Simulation summary

Task: estimate the HSE06 on r²SCAN geometries result for rutile GeO$_{2}$ (P42/mnm) containing 1.5×10²¹ cm⁻³ substitutional W on Ge sites (4.17% site fraction) (neutral dopant superlattice, lattice fixed at the undoped r2SCAN value, D$_{2h}$ site, without SOC) (remark: not checked against measurements; another form is close in energy, and other methods may prefer it).
Answer: average majority-spin W d-level energy in the conduction band above the valence-band edge 5.04 eV, E$_{d}$,min − E$_{V}$ for the majority-spin W d level in the conduction band 5.01 eV, E$_{top}$ − E$_{VBM}$ of the majority-spin W d resonance in the conduction band 5.09 eV, occupation of the W d level in the conduction band in the majority-spin channel 0.0 % and W-projected weight of the spin-majority W d states in the conduction band 68 %